Simulation summary

A sheet of In2SeS was studied in GGA-PBE, where its lowest q = 0 optical phonon frequency ν_opt (minus sign if imaginary) equals 36.94 1/cm.
Pd3Cu [Cmmm] was studied in GGA-PBEsol, where its density of states N(E) averaged over approximately EF ± 0.2 eV equals 1.105 states/eV per atom.
A 2D slab of HfSnSeS3 (+1.6% uniaxial strain in its plane, at right angles to a shortest lattice vector) was studied in GGA-PBE, where its in-plane lateral strain equals -0.253 %.
Within GGA-PBE, Ni2CuSn [F-43m] (at 4 GPa) is found to have a density of states N(E) averaged over approximately EF ± 0.2 eV of 0.557 states/eV per atom and a mean Fermi velocity ⟨vF⟩ of 6.151 10⁵ m/s.